Computed values

## Au₃SF₂ (space group Immm)
SevenNet-0 (machine-learned potential) results
largest normal-mode wavenumber at the simulation cell's Brillouin-zone center: 225.8 cm^-1

## FrAuS (space group Cmcm)
r2SCAN meta-GGA results
largest normal-mode wavenumber at the simulation cell's Brillouin-zone center: 336.1 cm^-1

## CaLaIr₂Sn₂ (space group P4mm)
PET-MAD-S 1.6 (machine-learned potential) results
largest normal-mode wavenumber at the simulation cell's Brillouin-zone center: 200.3 cm^-1

## Sc₃ZnC (space group Pm-3m)
SevenNet-0 (machine-learned potential) results
largest normal-mode wavenumber at the simulation cell's Brillouin-zone center: 593.2 cm^-1

## RbNaLiH3 (space group Imm2)
GGA-PBEsol results
largest normal-mode wavenumber at the simulation cell's Brillouin-zone center: 1023 cm^-1

## In3GaP4 (space group P-43m)
GGA-PBEsol results
largest normal-mode wavenumber at the simulation cell's Brillouin-zone center: 327.4 cm^-1
E_mix (ref. InP and GaP, both F-43m): 15.90 meV atom⁻¹

## LiCuIn2Te4 (space group I-4)
GGA-PBEsol results
largest normal-mode wavenumber at the simulation cell's Brillouin-zone center: 349.8 cm^-1
E_mix (ref. CuInTe₂ and LiInTe₂, both I-42d): 5.037 meV atom⁻¹

## AgBTeSe (space group I212121)
HSE06 hybrid DFT results
largest normal-mode wavenumber at the simulation cell's Brillouin-zone center: 587.4 cm^-1

## TiAgIn (space group F-43m)
HSE06 hybrid DFT results
largest normal-mode wavenumber at the simulation cell's Brillouin-zone center: 219.4 cm^-1

## MgZrN₂ (space group R-3m)
HSE06 hybrid DFT results
largest normal-mode wavenumber at the simulation cell's Brillouin-zone center: 651.9 cm^-1

## AgCuIn₂Se₃S (space group P1)
r2SCAN meta-GGA results
largest normal-mode wavenumber at the simulation cell's Brillouin-zone center: 297.0 cm^-1
E_mix (ref. AgCuIn₂Se₄ and AgCuIn₂S₄, both I-4): 1.429 meV atom⁻¹

## Ta₂CuAgAl₂ (space group C2/m)
MACE-MPA-0 (machine-learned potential) results
largest normal-mode wavenumber at the simulation cell's Brillouin-zone center: 437.4 cm^-1
E_mix (ref. TaCuAl and TaAgAl, both Imma): 12.02 meV atom⁻¹

## BeCdSeTe (space group Cc)
r2SCAN meta-GGA results
largest normal-mode wavenumber at the simulation cell's Brillouin-zone center: 472.6 cm^-1
E_mix (ref. Be₂SeTe and Cd₂SeTe, both I-42d): 22.48 meV atom⁻¹

## Li₂Al₂S₃Se (space group C2)
r²SCAN+D3(BJ)-ATM results
largest normal-mode wavenumber at the simulation cell's Brillouin-zone center: 440.2 cm^-1

## Cd₂Zn₃SSe₄ (space group Cm)
HSE06 hybrid DFT results
largest normal-mode wavenumber at the simulation cell's Brillouin-zone center: 302.5 cm^-1

## NaAlTe₂ (space group I4/mcm)
r2SCAN meta-GGA results
largest normal-mode wavenumber at the simulation cell's Brillouin-zone center: 344.2 cm^-1

## LiCoNiGe (space group F-43m)
PET-OMat-S (machine-learned potential) results
largest normal-mode wavenumber at the simulation cell's Brillouin-zone center: 472.1 cm^-1
E_mix (ref. LiCo₂Ge and LiNi₂Ge, both Fm-3m): -5.068 meV atom⁻¹

## InNbO4 (space group P2/c)
GGA-PBEsol results
largest normal-mode wavenumber at the simulation cell's Brillouin-zone center: 788.9 cm^-1

## FeCo₂GaC (space group P4/mmm)
MACE-MPA-0 (machine-learned potential) results
largest normal-mode wavenumber at the simulation cell's Brillouin-zone center: 602.8 cm^-1

## Ag₂Cd₂I₅Cl (space group Cm)
PET-OMAD-S (machine-learned potential) results
remark: doubtful: it relaxed to a cell whose proportions differ from the given one's by over 8%
largest normal-mode wavenumber at the simulation cell's Brillouin-zone center: 177.3 cm^-1
E_mix (ref. AgCdCl₃ and AgCdI₃, both C2/m): -5.174 meV atom⁻¹

## SrSbO3 (space group R-3)
SevenNet-l3i5 (machine-learned potential) results
largest normal-mode wavenumber at the simulation cell's Brillouin-zone center: 582.7 cm^-1

## Na₂HgBrCl₃ (space group Amm2)
BEEF-vdW results
largest normal-mode wavenumber at the simulation cell's Brillouin-zone center: 226.7 cm^-1
E_mix (ref. Na₂HgBr₄ and Na₂HgCl₄, both Cmmm): -8.507 meV atom⁻¹

## Rb₃Cu₂I₅ (space group Immm)
r2SCAN meta-GGA results
largest normal-mode wavenumber at the simulation cell's Brillouin-zone center: 163.2 cm^-1

## CrAl₂Ga₂ (space group Fmmm)
r2SCAN meta-GGA results
largest normal-mode wavenumber at the simulation cell's Brillouin-zone center: 429.8 cm^-1

## Cs₂SnCl₄I₂ (space group I4/mmm)
DFT-LDA results
largest normal-mode wavenumber at the simulation cell's Brillouin-zone center: 286.2 cm^-1

## Si₃GeO₈ (space group P1)
r2SCAN meta-GGA results
largest normal-mode wavenumber at the simulation cell's Brillouin-zone center: 1160 cm^-1
E_mix (ref. SiO₂ and GeO₂, both I-4): 8.080 meV atom⁻¹

## scheelite-type yttrium vanadate
DFT-LDA results
largest normal-mode wavenumber at the simulation cell's Brillouin-zone center: 849.2 cm^-1

## ZrW₂O₈ (zirconium tungstate) (space group P-3m1)
PET-OMat-S+D3(BJ) (machine-learned potential) results
largest normal-mode wavenumber at the simulation cell's Brillouin-zone center: 1006 cm^-1

## Cs2K2OAt2 (space group I4/mmm)
GGA-PBEsol results
largest normal-mode wavenumber at the simulation cell's Brillouin-zone center: 261.4 cm^-1

## CsLiTeBrCl₅ (space group P1)
r2SCAN meta-GGA results
largest normal-mode wavenumber at the simulation cell's Brillouin-zone center: 298.8 cm^-1
E_mix (ref. CsLiTeCl₆ and CsLiTeBr₆, both P312): -1.836 meV atom⁻¹

## InBi (space group F-43m)
GGA-PBEsol results
largest normal-mode wavenumber at the simulation cell's Brillouin-zone center: 141.2 cm^-1
Voigt-Reuss-Hill Poisson ratio ν_VRH: 0.322
v_L (polycrystal): 2.788 km s⁻¹
transverse wave speed c_T in a polycrystalline solid: 1.427 km s⁻¹
Debye temperature from elastic constants: 141.6 K
measured: InBi (B10 tetragonal, P4/nmm): Debye temperature = 140 K (calorimetric, low-temperature limit)

## GaTe (gallium monotelluride) (space group Cm)
DFT-LDA results
largest normal-mode wavenumber at the simulation cell's Brillouin-zone center: 289.1 cm^-1